Simulation summary

r²SCAN+rVV10 predicts that the etch step H2O2(g) → H2O (near the surface, with no covalent bond to it) + O (on its neighbour Si and the site's own Si), with the surface's Si-Si (the named bond) parted (the first reaction of H2O2 near the Si-Si back bond of (*Si)3SiF) on Si(111) with one H bonded to every outermost Si atom (1.15 nm² cell) has a r‡(O-O), bond cleaved in the reaction of 1.62 Å and a lower bound on the imaginary-mode wavenumber of the transition state of 265 cm^-1.